Calculations on interstitial H near the interface of amorphous SiO2 on amorphous InGaZnO4 (model 2) (0.2 Å into the amorphous InGaZnO4 from interface 1, bonded to 1 O at charge +1, bonded to 1 In + 1 Zn at charge -1) with HSE06 (remark: one site in one model; one charge is only metastable; the glass itself may hold the carrier; includes a wider rearrangement of the stack; this method missed its lab check) yield a trap energy E$_T$ − E$_V$ for the +1/-1 transition, with respect to the a-InGaZnO$_4$ valence band of 3.30 eV, a thermodynamic transition level (+1/-1), energy below the conduction band minimum of amorphous InGaZnO$_4$ of -0.67 eV, a trap energy E$_T$ − E$_V$ for the +1/-1 transition, with respect to the a-SiO$_2$ valence band of 4.77 eV and a thermodynamic transition level (+1/-1), energy below the conduction band minimum of amorphous SiO$_2$ of 2.70 eV.

With r²SCAN, we obtain for an O vacancy with added SH near the interface of amorphous Al2O3 on amorphous InGaZnO4 (0.2 Å into the amorphous InGaZnO4 from interface 1) (remark: one site in one model; the glass itself may hold the carrier; the passivant doesn't stay bonded at the defect; the same calculation in HSE06 missed its lab check) a trap energy E$_T$ − E$_V$ for the +3/+1 transition, with respect to the a-InGaZnO$_4$ valence band of 1.10 eV.

With HSE06, we obtain for V_O defect in the interface region of a-HfO$_2$ on a-InGaZnO$_4$ (1.4 Å from interface 1 in a-InGaZnO$_4$, coordinated by 1 Ga and 2 Zn) (remark: one site in one model; one charge is only metastable; the glass itself may hold the carrier; includes a wider rearrangement of the stack; the carrier is trapped on other atoms nearby; not converged with the cell's size; a lower structure may be missing; this method missed its lab check) a trap energy E$_T$ − E$_V$ for the +2/+1 transition, with respect to the a-InGaZnO$_4$ valence band of 3.23 eV, a thermodynamic transition level (+2/+1), energy below the conduction band minimum of amorphous InGaZnO$_4$ of -0.61 eV, a trap energy E$_T$ − E$_V$ for the +2/+1 transition, with respect to the a-HfO$_2$ valence band of 2.97 eV, a thermodynamic transition level (+2/+1), energy below the conduction band minimum of amorphous HfO$_2$ of 2.58 eV, a trap energy E$_T$ − E$_V$ for the +2/0 transition, with respect to the a-InGaZnO$_4$ valence band of 2.92 eV and a thermodynamic transition level (+2/0), energy below the conduction band minimum of amorphous InGaZnO$_4$ of -0.30 eV.